Formula  Space group  System  Method  Remark  Result
Sc3Rh2  -  (0001) film, about 11 Å thick, with Zr for the outermost Sc  r²SCAN  -  mean density of states in a window of roughly ±0.2 eV centred on E_F 0.709 states/eV per atom
AlFeGe  P4/nmm, #129  (001) surface, 10.9 Å slab  r²SCAN  -  mean density of states in a window of roughly ±0.2 eV centred on E_F 0.528 states/eV per atom
Cu3Au-type InPt3  -  (311) surface, 3.6 Å slab  HSE  -  mean density of states in a window of roughly ±0.2 eV centred on E_F 0.315 states/eV per atom
SnAgLu  -  (10-10) slab, ca. 8 Å thick, outermost silver exchanged for copper  GGA-PBEsol  -  mean density of states in a window of roughly ±0.2 eV centred on E_F 0.593 states/eV per atom
SrPd2In  P63/mmc  (11-20) surface, 9.2 Å film  HSE  doubtful  mean density of states in a window of roughly ±0.2 eV centred on E_F 0.321 states/eV per atom
AlPt2Co3  P4/mmm, #123  (110) surface, 7.6 Å slab  r2SCAN+rVV10  -  mean density of states in a window of roughly ±0.2 eV centred on E_F 0.594 states/eV per atom; degree of spin polarisation around E_F -42.25 %; maximum local spin moment 2.284 Bohr magnetons
TaWMoSi6  I4mm  -  r2SCAN+SOC  -  mean density of states in a window of roughly ±0.2 eV centred on E_F 0.187 states/eV per atom
InRh4Se8  F-43m, #216  (001) surface, 15.8 Å slab  GGA-PBEsol  -  mean density of states in a window of roughly ±0.2 eV centred on E_F 0.449 states/eV per atom
TiTaAl  P63/mmc  (10-10) surface, 11.8 Å film  r2SCAN+rVV10  -  mean density of states in a window of roughly ±0.2 eV centred on E_F 0.683 states/eV per atom
SnHgCa  P6_3mc, #186  -  GGA-PBEsol  -  mean density of states in a window of roughly ±0.2 eV centred on E_F 0.150 states/eV per atom
Ni2Co3Fe2  R3m, #160  (11-20) surface, 4.9 Å slab  r²SCAN  -  mean density of states in a window of roughly ±0.2 eV centred on E_F 0.793 states/eV per atom; degree of spin polarisation around E_F -61.61 %; maximum local spin moment 3.268 Bohr magnetons
IrV2Ti2  I4/mmm, #139  -  GGA-PBEsol  -  mean density of states in a window of roughly ±0.2 eV centred on E_F 0.995 states/eV per atom